amorphous InGaZnO4, Zn atom (bonded to 4 O and 1 H; to 4 O without the defect; 1.72 Å from the defect) at an O vacancy holding two H (charge 0; as two H on metals; the missing O was bonded to 1 Ga and 3 Zn; nearest metals Zn at 1.7 Å, Zn at 1.9 Å, Zn at 2.5 Å, Ga at 3.1 Å and In at 3.4 Å) | r²SCAN (remark: not checked against measurements; a learned potential made the glass; with the core hole its sign may differ) | initial-state Zn 1s binding energy relative to the average for zinc in the defect-free film: 0.39 eV | initial-state Zn 1s core-level shift (CLS) from the same atom's binding energy in the pristine structure: -0.04 eV